{"formula": "diamond cubic silicon", "sg": "No. 227", "case": "substitutional Ag atom (AgSi), charge -1, spin 1, about C3v symmetry, nucleus: Si with 4 Si at 2.32 to 2.36 Å, 3.82 Å from the atom with the most spin, mean of 3 alike", "xc": "r²SCAN on HSE06 geometries", "remark": "the ground state is unsure", "net spin on the atom (in its Voronoi cell) [electrons]": 0.017}